ordered Sc0.75Ga0.25N (#65), -1.5% biaxial strain in the (010) plane by N12-SX -> calculated energy gap 1.56 eV
CdHg2Zn2S5 (#119), on the lattice of CdHg2Zn2Se5 by HSE06 -> calculated energy gap 1.22 eV
ZnAlAsS (#160) by LC-ωPBE -> calculated energy gap 6.97 eV
Hg2SSe (R3m) by HSE06 -> calculated energy gap 0.00 eV
ordered Sn0.75Si0.25O2 (#71) by SCAN+rVV10 -> calculated energy gap 2.20 eV
Rb2InBi (#63) by HSE06 -> calculated energy gap 0.00 eV
ZnGe (Cm) by HISS -> calculated energy gap 0.00 eV
Ag2CdGeSe2S2 (#1) by HLE17 -> calculated energy gap 1.33 eV
S (#67), at 1.5 GPa by AK13 -> calculated energy gap 1.53 eV; vs observed: S (Fddd) at ambient pressure: band gap 2.6 eV (300 K)
Ca2MgAsSb (#36), at 6 GPa by revM11 -> calculated energy gap 5.72 eV
Lu3FeSb (#123), on the lattice of La3FeSb by HSEsol -> calculated energy gap 0.00 eV
NiSnO3 (#161) by r²SCAN50 (remark: not the ground state) -> calculated energy gap 7.02 eV